TASK run on LiBaScSb2 (I-4m2) finished: hole effective mass (harmonic mean over directions) = 0.511 m_0
DFT (r2SCAN) run on potassium hexafluorotantalate (KTaF6) (R-3m) finished: hole effective mass (harmonic mean over directions) = 3.607 m_0